Simulation summary

* C4H6AuF6N2P (space group Pa-3), uniaxially strained by +2% along [110], zero transverse strain: rVV10 (remark: doubtful: the cells may differ in a second way, such as a distortion that only some of them made, so their differences needn't come from the stated change) effective mass of electrons 2.10 m_0
* n-decane (C10H22), at p = 1 GPa: BEEF-vdW (remark: doubtful) effective mass of electrons 0.89 m_0
* SrCuSF (space group P4/nmm), -3.6% uniaxial strain along [001], other dimensions held: DFT-r2SCAN effective mass of electrons 0.37 m_0
* K2NiF4-type rubidium tetrafluorozincate: SG4 effective mass of electrons 0.50 m_0